* amorphous HfO2 with 6.7 OH per nm², reaction O-H* + HfCp(OMe)3 → O-Hf(OMe)3* + CpH (HfCp(OMe)3 = (cyclopentadienyl)trimethoxohafnium) at a full inhibitor layer of (dimethylamino)trimethylsilane (bound by SiMe3(NMe2) + H* → SiC3H9* + C2H7N; 2.5 per nm²), 1.19 nm² cell, gas at 10 Pa: transition-state theory on ωB97M-V//r2SCAN+rVV10 (remark: not checked against measurements; one patch of a glass that a learned potential made; with estimated vibrations) log10 of the first-order rate constant for reaction of the adsorbed species, in s⁻¹, at 250 °C -11.8
* bare TiN(100), reaction Ru(tmm)(CO)3 → Ru(tmm)(CO)2* + CO* (Ru(tmm)(CO)3 = tricarbonyl(trimethylenemethane)ruthenium) at a full inhibitor layer of methanesulfonic acid (bound by MeSO3H → CH3SO3* + ½ H2; 5.6 per nm²), less one molecule per cell,, 1.78 nm² cell, gas at 10 Pa: transition-state theory on optB88-vdW//r2SCAN+rVV10 (remark: not checked against measurements; its electronic state is in doubt; with estimated vibrations) Arrhenius activation energy of the surface reaction starting from the adsorbed state at 250 °C 1.75 eV, log10 of the first-order rate constant for reaction of the adsorbed species, in s⁻¹, at 250 °C -5.5, log10 of the backward rate constant (s⁻¹) at 250 °C 2.9, lg(rf / s⁻¹) per site, reverse reaction excluded, T = 250 °C -10.7
* H/Ru(0001) (θ = 1 ML, fcc hollows), reaction MoF6 → MoF5* + F*, 1.01 nm² cell: optB88-vdW//r2SCAN+rVV10 (remark: r2SCAN+rVV10 missed its lab check on barriers; a structure isn't fully relaxed; the saddle may be that of another motion) activation energy Ea referenced to the adsorbed state 1.64 eV
* clean W(110) surface, reaction Si(OH)(OtBu)3 → Si(OtBu)3* + OH* (Si(OH)(OtBu)3 = tris(tert-butoxy)(hydroxy)silane) at a full inhibitor layer of (dimethylamino)trimethylsilane (bound by SiMe3(NMe2) → SiC5H14N* + ½ H2; 2.0 per nm²), 1.48 nm² cell, gas at 10 Pa: transition-state theory on r2SCAN+rVV10 (remark: not checked against measurements; a product has no bond to the surface, and might desorb; an unconfirmed saddle; its electronic state is in doubt; other bonds change too; with estimated vibrations) log10 of the backward rate constant (s⁻¹) at 250 °C -15.3
* clean Cu(111) surface, reaction [C4H9S]* + Ru(acac)2(CO)2 → acac* + [C4H9S]Ru(acac)(CO)2 (Ru(acac)2(CO)2 = bis(acetylacetonato)dicarbonylruthenium) at a full inhibitor layer of butanethiol (bound by BuSH → C4H9S* + ½ H2; 6.1 per nm²), 1.48 nm² cell, gas at 10 Pa: transition-state theory on optB88-vdW//r2SCAN+rVV10 (remark: not checked against measurements; a structure isn't fully relaxed; a surface atom is drawn up, over an unknown barrier; an inhibitor lifts off the surface, over an unknown barrier; from a constrained structure, not a true saddle; with estimated vibrations) log10 of the first-order rate constant for reaction of the adsorbed species, in s⁻¹, at 250 °C -23.5
* amorphous SiO₂ surface with an OH density of 4.1 nm⁻², reaction O-H* + Y(MeCp)3 → O-Y(MeCp)2* + MeCpH (Y(MeCp)3 = tris(methylcyclopentadienyl)yttrium) at a full inhibitor layer of (dimethylamino)trimethylsilane (bound by SiMe3(NMe2) + H* → SiC3H9* + C2H7N; 2.8 per nm²), less one molecule per cell,, 1.45 nm² cell: HSE06-D3(BJ)//r2SCAN+rVV10 (remark: not checked against measurements; one patch of a glass that a learned potential made; the slab has a lower form) ETS − E(separated reactants) 0.05 eV, activation energy Ea referenced to the adsorbed state 1.08 eV, shift of the transition-state energy by the inhibitor, inhibited less uninhibited surface, each at its best site 0.91 eV, energy change of reaction from isolated reactants to adsorbed products -0.73 eV, reaction energy from the separated reactants to the separated products -0.66 eV
* wurtzite-structure (B4) CoO(0001) with 5.7 bridging OH per nm², standing in for the native oxide of cobalt, reaction [C2H5O]* + Hf(NMe2)4 → NMe2* + [C2H5O]Hf(NMe2)3 (Hf(NMe2)4 = tetrakis(dimethylamido)hafnium) at a full inhibitor layer of ethanol (bound by EtOH + OH* → C2H5O* + H2O; 5.7 per nm²), less one molecule per cell,, 1.40 nm² cell, gas at 10 Pa: transition-state theory on r2SCAN+rVV10 (remark: not checked against measurements; from a constrained structure, not a true saddle; in the adsorbed product the ligand only bridges to the surface; other bonds change too; with estimated vibrations) log₁₀ of the net reaction rate per surface site (s⁻¹) at 150 °C, side reactions ignored -7.8, log₁₀ of the net reaction rate per surface site (s⁻¹) at 250 °C, side reactions ignored -7.4, log₁₀ of the net reaction rate per surface site (s⁻¹) at 350 °C, side reactions ignored -7.0
* bare Cu(111) versus methylated amorphous SiO2 (a model of SiOCH), with 2.8 Si-CH3 and 1.4 OH per nm², initial uptake of bis(N,N'-diisopropylacetamidinato)cobalt with no inhibitor, precursor at 10 Pa: transition-state theory on rev-vdW-DF2//r2SCAN+rVV10 (no better than guessing on published processes) (remark: this method missed its lab check on sticking probabilities; first steps on ideal surfaces, not a film's selectivity; one patch of a glass that a learned potential made; the slab may have a lower form; this approach missed its lab check on selectivity; uptake on Cu(111) may be too high) orders of magnitude by which uptake on Cu(111) is faster than on SiOCH at 150 °C -0.1, orders of magnitude by which uptake on Cu(111) is faster than on SiOCH at 250 °C -0.4, orders of magnitude by which uptake on Cu(111) is faster than on SiOCH at 350 °C -0.5
* amorphous Si₂N₂O surface model with NH₂, OH and NH groups at respective areal densities of 1.7, 3.4 and 3.4 nm⁻², reaction O-[C3H9Si]* + Hf(NMe2)4 → O-Hf(NMe2)3* + [C3H9Si]NMe2 (Hf(NMe2)4 = tetrakis(dimethylamido)hafnium) at a full inhibitor layer of (dimethylamino)trimethylsilane (bound by SiMe3(NMe2) + H* → SiC3H9* + C2H7N; 2.5 per nm²), 1.18 nm² cell, gas at 10 Pa: transition-state theory on HSE06-D3(BJ)//r2SCAN+rVV10 (remark: not checked against measurements; an unconfirmed saddle; its edge-sharing tetrahedra may be unusually reactive; one patch of a glass that a learned potential made; the slab has a lower form; with estimated vibrations) log10 of the first-order rate constant for reaction of the adsorbed species, in s⁻¹, at 250 °C -21.2